Computed values

formula  space group  case  method  remark  result
InGa<sub>4</sub>Bi  -  thin film exposing the (11-20) face, ~7 Å thick, outermost Ga replaced by Zn  PBEsol  -  average distance from each atom to its closest neighbor 2.808 Å; thickness between the outermost atoms 5.151 Å; nearest-neighbour separation between a substitutional atom and the host film 2.695 Å
CaZnPtGe2  I-4m2  -  HSE06  -  density of states within about 0.4 eV of the Fermi energy 0.271 states/eV per atom
fcc Ni  -  Sb<sub>Ni</sub> defect, 1 in every 27 substituted  PBEsol+DMFT  -  largest persistent d-electron local moment in the paramagnet 0.332 μB; largest instantaneous d-shell magnetic moment 1.047 μB
rhombohedral RhCo<sub>2</sub>NiAl<sub>4</sub>  R-3m, no. 166  -  vdW-DF2  doubtful: it includes the strain energy of another functional's geometry  formation enthalpy -0.7 eV/atom
tetragonal BaLa<sub>2</sub>PdO<sub>5</sub>  P4/mbm, no. 127  Fe<sub>Pd</sub> defect, 1 in every 4 substituted  r2SCAN  -  M<sub>tot</sub> per cell 4 μB; highest spin magnetic moment among all atomic sites 3.440 μB
tetragonal ordered Sr<sub>0.5</sub>Ca<sub>0.5</sub>Te<sub>2</sub>  P4/nbm, no. 125  (100) slab, 3.4 Å thick  sX-LDA  -  calculated E<sub>gap</sub> 1.1 eV
tetragonal TiV<sub>2</sub>  I4/mmm, no. 139  -  HSEsol  -  calculated E<sub>gap</sub> 0.0 eV
YNi2Cu4  I4/mmm  -  r2SCAN  -  density of states within about 0.2 eV of the Fermi energy 0.476 states/eV per atom